Computed values

Formula	Space group	Case	Method	Remark	Result	experimental value
K2MgZnF6	Fm-3m, No. 225	-	r2SCAN	-	formation energy -3.21 eV/atom	-
Cu2InS3	Fdd2, No. 43	-	r2SCAN	-	bulk modulus 78 GPa	-
PbBi2S4(0001)	R-3m, No. 166	-	RPBE	-	adsorption energy of O by RPBE 2.19 eV; adsorption energy of CO by RPBE -0.02 eV; adsorption energy of O less that of CO by RPBE 2.20 eV	-
YNi27Si26	Pm-3m, No. 221	-	r2SCAN	-	magnetic moment 0.00 μB/atom	-
TeSO4	Cc, No. 9	-	G0W0 with spin-orbit coupling	-	calculated band gap 5.01 eV	-
ScTi4N6	C2/m	-	r2SCAN	-	bulk modulus 229 GPa	-
chalcopyrite lithium aluminum telluride	-	-	r2SCAN	-	formation energy -0.86 eV/atom	-
Sr4FeO6(13-1)	C2/c, No. 15	-	r2SCAN	-	surface energy 0.89 J/m2	-
La10S19(001)	P42/n, No. 86	-	the study of adsorption in HSE06+D4 (starting from r2SCAN+rVV10's structures)	-	adsorption energy of O by HSE06+D4 1.21 eV; adsorption energy of S by HSE06+D4 0.00 eV; adsorption energy of O less that of S by HSE06+D4 1.207 eV	-
La2N2S	C2/c, No. 15	-	HSE06	-	formation energy -1.66 eV/atom	-
LiSmO2	P21/c, No. 14	-	r2SCAN	-	density 6.66 g/cm³; energy above competing phases -10 meV/atom	density 6.64 g/cm³ (δ, powder, from unit cell)
vanadium disulfide	R3m, No. 160	-	r2SCAN+rVV10	the magnetic order is undecided	magnetic moment 0.33 μB/atom	-
NiZnSb	F-43m	-	r2SCAN	-	shear modulus 41 GPa; Young's modulus 110 GPa	-
CuNi2O4	Fd-3m	(111) surface	r2SCAN	-	work function 4.52 eV	-
Hf5Ge3B(10-10)	P63/mcm, No. 193	-	r2SCAN	-	work function 4.46 eV	-
orthorhombic ZnGeN2	Pna21	-	r2SCAN+rVV10	-	density 6.09 g/cm³; energy above competing phases -238 meV/atom; cohesive energy 4.21 eV/atom	-
Ta2VO6	P42/mnm, No. 136	-	r2SCAN+U+rVV10	-	formation energy -3.02 eV/atom	-
Mg2CoGa3	Cmcm	-	r2SCAN	-	density 5.63 g/cm³; energy above competing phases 27 meV/atom; cohesive energy 2.95 eV/atom; states at Fermi level 0.38 per eV per atom	-
CuHg2InS4	Pmn21	-	the study of doping limits (r2SCAN, against HSE06's band edges)	-	n-type doping limit below the conduction-band bottom -0.23 eV; p-type doping limit above the valence-band top 0.44 eV	-
Cd2TeSe	P-4m2, No. 115	point defect Cl_i	r2SCAN+rVV10	-	binding energy of one added Cl atom -0.35 eV; volume that one added Cl atom takes up 21.5 Å³; change of the cell's net moment with one Cl atom added 0.00 μB	-
Mg3HfCu8	P3m1, No. 156	-	r2SCAN	-	shear modulus 47 GPa; Young's modulus 125 GPa	-
Y3Zn2Al3	Cmcm, No. 63	-	r2SCAN	-	calculated band gap 0.00 eV	-
Ag2GaBSe4	I-4, No. 82	-	r2SCAN	-	formation energy -0.33 eV/atom	-
Ti2NbC3	P-3m1	(01-12) surface	r2SCAN	-	work function 3.93 eV	-